formula & space group & system & theory & remark & mean electron mass [electron masses] \\
\hline
TiSiO$_4$ & I4$_1$/a & - & revTPSS & doubtful & 3.25 \\
Cs$_2$SiH$_6$ & Fm$\bar{3}$m & under uniaxial strain of -1% in the [001] direction & r2SCAN & - & 0.44 \\